DFT results

1. pre-reactive complex for gas-phase ligand exchange between AlH(CH3)2 and Zn(C2H5)2 to form Al(C2H5)(CH3)2 and ZnH(C2H5), singlet state: ωB97X-D3(BJ) aluminum–hydrogen distance for the bond that the reaction cleaves 1.59 angstrom, Mayer bond order (MBO) of the Al–H bond cleaved during the reaction 0.96, zinc–carbon distance for the bond that the reaction cleaves 2.05 angstrom, Mayer bond order (MBO) of the Zn–C bond cleaved during the reaction 0.70, Al–C distance (bond formed in the reaction) 2.28 angstrom, Mayer bond order of the new Al–C bond made by the reaction 0.35
2. clean TiN(100), reaction Mo(NtBu)2(NMe2)2 → Mo(NtBu)2(NMe2)* + NMe2* (Mo(NtBu)2(NMe2)2 = bis(tert-butylimido)bis(dimethylamido)molybdenum) at a full inhibitor layer of butanal (bound by butanal → C4H7O* + ½ H2; 5.6 per nm²), A = 1.78 nm², P = 10 Pa: transition-state theory on r2SCAN+rVV10 (remark: not checked against measurements; from a constrained structure, not a true saddle; its electronic state is in doubt; the final products' energy is unknown; the inhibitors move aside, over an unknown barrier; with estimated vibrations) log₁₀ of the net reaction rate per surface site (s⁻¹) at 150 °C, side reactions ignored -52.8, log₁₀ of the net reaction rate per surface site (s⁻¹) at 250 °C, side reactions ignored -44.1, log₁₀ of the net reaction rate per surface site (s⁻¹) at 350 °C, side reactions ignored -38.2
3. AlN (aluminum nitride) (space group P63mc), ordered Y-for-Al substitution (1 per 8 Al sites), wurtzite-type, uncharged Al7YN8 cell in space group P3m1, under pure shear stress along [-12-10] on (10-10), remaining stresses relaxed: RPBE true shear stress at a shear strain of 21% 11.9 GPa, true shear stress at a shear strain of 24.5% 12.4 GPa, true shear stress at a shear strain of 28% 11.9 GPa
4. Ge (Fd-3m) with In on 0.781% of the Ge sites (3.4×10²⁰ cm⁻³), periodic array of neutral dopants, at the undoped r2SCAN lattice, no spin-orbit coupling, conduction band edge taken at L: LAK on r2SCAN geometries (remark: not checked against measurements) ΔE of the lowest split CBM level (doped minus undoped) 0.016 eV, spectral weight of the lowest level of the split conduction band edge 85 %, doping-induced shift of the second-lowest level of the split conduction band edge 0.105 eV, spectral weight of the second-lowest CBM-derived level 12 %